First-principles data

Crystal, Space group, Case, Method, Remark, Result, lab value
Li2SnWN4, No. 31, -, r2SCAN meta-GGA, -, magnetic moment 0.00 μB/atom, -
CsNaCaI3Br, Pnma, -, r2SCAN meta-GGA, -, high-frequency dielectric constant 3.08; wavenumber of the lowest optical phonon at the Γ point 18 cm^-1; maximum phonon frequency ω_max at Γ (with NAC) 213 cm^-1, -
Nb2RhC, No. 166, -, DFT (PBEsol), -, theoretical E_gap 0.00 eV, -
K4Ca4Mn8Sn3Sb5, No. 99, "double counting: fixed, bands: r2scan, kelvin: 600", "r2SCAN+DMFT at 600 K with a fixed double counting, paramagnetic, with an assumed rate for phonons", -, DMFT resistivity at 600 K 1810 μΩ·cm; Seebeck coefficient S of the paramagnetic phase at T = 600 K from DMFT -36 uV/K, -
Ca2SiSe4, Pnma, -, HSEsol, without LO-TO splitting, highest-frequency Γ mode without LO–TO splitting 457 cm^-1, -
hexagonal rhenium diboride, No. 194, -, r2SCAN meta-GGA, -, theoretical density 12.68 g/cc; formation energy ΔE_cp relative to the most competing phases -92 meV per atom; cohesive energy per atom 7.10 eV/atom; total density of states (TDOS) at E_F 0.20 per eV per atom, "density = 12.68 g/cm³ (hexagonal, theoretical density)"
Ti3NbN4, No. 194, -, r2SCAN meta-GGA, -, "r2SCAN Fermi-surface spread of the superconducting gap Δ_k, including any spin-orbit correction 43 %; London magnetic penetration depth of the defect-free crystal (r2SCAN plus any SOC correction) 63 nm; coherence length ξ of the defect-free superconductor from r2SCAN, with any correction for spin-orbit interaction 15 nm; electron–phonon coupling constant times mean square phonon energy (r2SCAN, including any spin–orbit correction) 1484 meV²; logarithmic average phonon frequency ω_log in r2SCAN, including any spin-orbit correction 32.7 meV", -
SrThAsP, P21/c, "temperature: 300, grain: 50", "Boltzmann equation in PET-MAD, on a structure that the potential relaxed and DFT didn't", -, "fractional contribution of the wave-like channel to κ_ph at T = 300 K from the BTE using a machine-learning potential (MLP) 4.01 %; 4ph share of the total scattering rate of heat-carrying phonons at 300 K (phonon BTE with an ML potential) 7.0 %; phonon mean free path at 50% cumulative lattice thermal conductivity at 300 K (BTE, machine-learning potential) 51.1 nm; lattice thermal conductivity along the a axis at 300 K from the Boltzmann transport equation with a machine learning interatomic potential 4.20 W/mK; MLIP-BTE κ_l ∥ b at 300 K 4.67 W/mK; c-axis lattice thermal conductivity at 300 K from the Boltzmann transport equation with a machine-learned potential 4.31 W/mK", -
K2HfReO6 (01-12), No. 166, -, r2SCAN+rVV10, -, specific surface energy 0.78 J/m^2, -
Y3AlTe4Se2, No. 36, temperature: 300, Boltzmann equation in r2SCAN+rVV10, -, "direction-averaged lattice contribution to the thermal conductivity at 300 K from Boltzmann transport theory at the r2SCAN level 2.30 W/mK; 300 K lattice thermal conductivity (LTC) in the lowest-κ direction from r2SCAN Boltzmann transport calculations 1.80 W/mK; κ_L,max/κ_L,min at 300 K (r2SCAN, BTE) 1.49; r2SCAN BTE mode-averaged phonon linewidth normalized by frequency at 300 K 1.30 %; ratio of coherence conductivity κ_c to total lattice thermal conductivity κ_L at 300 K (BTE with the r2SCAN functional) 7.19 %", -
ScHf2Ta3C6 (10-1), No. 12, -, r2SCAN meta-GGA, -, E_vac − E_F 3.57 eV, -
Cu2BeSiSe4, No. 31, -, r2SCAN meta-GGA, -, modulus of elasticity in shear 37 GPa; E 95 GPa, -
Tl2CdSiTe4, No. 121, "temperature: 600, bands: hse06, carriers: electrons, doping: 19", "AMSET without the carriers' screening of phonons (r2SCAN's bands fitted to HSE06's, with spin-orbit coupling)", -, "n-type Seebeck coefficient S (10¹⁹ cm⁻³, 600 K, AMSET) -355 uV/K; peak n-type thermoelectric power factor S²σ at 600 K from AMSET 6.9 μW/(cm K²); AMSET-calculated best-axis power factor (PF) at 600 K, maximized over electron concentration 9.0 μW/(cm K²); best-to-worst-axis S²σ ratio at 600 K from AMSET, at the electron concentration that maximizes the best-axis S²σ 1.6; peak dimensionless figure of merit for electron carriers at 600 K with an assumed phonon thermal conductivity κ_ph 0.28", -
CaAl2TiN4, No. 166, -, HSE06 hybrid DFT, -, magnetic moment 0.00 μB/atom, -
delafossite CuRhO2, No. 166, temperature: 100, r2SCAN meta-GGA, -, lattice thermal conductivity along [001] at 100 K obtained by solving the BTE with r2SCAN force constants 348.79 W/mK, -
Na4ZnP2, No. 166, -, r2SCAN meta-GGA, -, theoretical density 2.09 g/cc; formation energy ΔE_cp relative to the most competing phases 7 meV per atom; cohesive energy per atom 2.31 eV/atom, -